First-principles data

HfZr3O8 (Pmm2) / r²SCAN / a-axis lattice constant: 3.593 angstrom / lattice constant b: 7.183 angstrom / unit cell dimension c: 5.212 angstrom
Nb2VN3 (Pmn21) / RPBE (remark: doubtful: it includes the strain energy of another functional's geometry) / E_f: -0.96 eV atom⁻¹
NaGdO2 (I41/amd), (001) surface, 10.6 Å film / PBE / mean nearest-neighbour (NN) spacing: 2.303 angstrom / film thickness measured between the outermost atomic centers: 8.347 angstrom / minimum interatomic distance: 2.207 angstrom
GeMoSi (I4mm, #107), neutral point defect V_Ge, vs. pure elements, 27 atoms/cell / MACE-MPA-0 (machine-learned potential) / ΔEf: 1.47 eV
Ge6NbTa2 (C222, #21) / RPBE / density of states at the Fermi level: 0.448 states/eV per atom
Sn2GeSe6 (P-31m), sheet, 1 layer / PBEsol+D3 / average electron effective mass: 0.31 m_e
GeSc2Se2Te2 (Imm2, #44) / rVV10 (remark: doubtful: it includes the strain energy of another functional's geometry) / E_f: -0.95 eV atom⁻¹
ordered MgGe0.5Si0.5N2 (P21, #4), point defect Bi_Mg (site 1 of 2), 1/8 substitution / r²SCAN / a-axis lattice constant: 5.438 angstrom / lattice constant b: 5.165 angstrom / unit cell dimension c: 6.615 angstrom / doped-site bond distance d_avg, averaged over the 4 nearest neighbours: 2.450 angstrom / atomic volume change ΔΩ/Ω0: 4.181 %
Au2In3Sb (R3m, #160), point defect Cd_Au (next to 5 In and 3 Sb), 1/8 substitution / PBEsol / average DOS within approximately ±0.4 eV of the Fermi level: 0.362 states/eV per atom
S2Ti (P-3m1, #164) / PBE+D3(BJ) / E_f: -1.43 eV atom⁻¹ [lab value: formation enthalpy = -400.8 kJ/mol (298.15 K)]
ordered Hf0.5Ti0.5O2 (1 0 0) surface (C2/m, #12), 5.1-Å-thick slab / PBE / mean nearest-neighbour (NN) spacing: 1.938 angstrom / film thickness measured between the outermost atomic centers: 3.541 angstrom / minimum interatomic distance: 1.851 angstrom
ordered HfTi0.5Zr1.5N2 (Cm, #8) / PET-OMat-S (machine-learned potential) / V/N: 13.9 Å^3/atom
ordered Ga0.5Al0.5P0.5Sb0.5 (P3m1, #156) / PBEsol0 / theoretical max. energy gap near EF: 1.019 eV / theoretical energy of the lowest unoccupied state relative to the highest occupied state: 1.019 eV
MoSe2, point defect Fe_Mo in a sheet, 8.33% Fe doping / PBE / net μ_spin per cell: 2 μ_B / highest spin magnetic moment among all atomic sites: 1.361 μ_B
Br3Cr (R-3, #148), isolated sheet, number of layers: 2 / LAK / total magnetic moment per atom: 0.75 μ_B/atom
PtNiCuAl3 (I4/mmm), neutral Al-on-Cu antisite, 24-atom cell / PBEsol / mean outward NN displacement Δr around the defect: 0.033 angstrom / maximum host-atom displacement: 0.113 angstrom
AlBNSb (11-20) surface (P3m1, #156), 6.8-Å-thick slab / r2SCAN+rVV10 / theoretical Eg (direct): 0.592 eV
WC-type NNb (11-20) surface, 13.3-Å-thick slab / AM05 / average DOS within approximately ±0.2 eV of the Fermi level: 0.390 states/eV per atom
HfO2, (001) film, about 8 Å thick, with Se for the outermost O / r²SCAN / ionization potential (IP): 6.10 eV
ordered GeS0.5Se0.5 (Pmc21, #26), isolated sheet, 1-layer-thick film / SevenNet-l3i5 (machine-learned potential) (remark: doubtful: it includes the strain energy of another functional's geometry) / E_f: -0.20 eV atom⁻¹
Al2AsGaP2 (0 1 0) surface (Imm2, #44), 17.6-Å-thick slab / rSCAN (remark: doubtful: it includes the strain energy of another functional's geometry) / E_surf: 1.06 J m⁻²
Se4SnV (C2/m, #12), isolated sheet, number of layers: 2 / LDA / average DOS within approximately ±0.2 eV of the Fermi level: 0.481 states/eV per atom / highest spin magnetic moment among all atomic sites: 0.130 μ_B
wurtzite GaAs (P63mc), neutral Li interstitial, 36-atom cell, Ga-rich / SevenNet-l3i5 (machine-learned potential) / ΔEf: -0.60 eV
ordered InSe0.5S0.5 (C2/m, #12), isolated sheet, number of layers: 2 / PBE+D3(BJ) / theoretical Eg (direct): 1.649 eV